DFT results

Calculations on UCdO4 (space group Cmmm) with DFT (r2SCAN) yield a maximum distance from U to its first-shell neighbors of 2.173 angstrom.